DFT results

formula & system & functional & mean C–Al distance over 3 neighbors of the defect C atom in a 80-site cell with one k-point [angstrom] & shortest F–Al bond length at the defect (80-site supercell, single k-point) [angstrom] \\
\hline
sapphire (Al$_2$O$_3$) & nearest-neighbor C$_\text{O}$–F$_\text{O}$ pair, C1-symmetric defect with net charge -3 & PBEsol at r2SCAN's lattice & 1.907 & 1.801 \\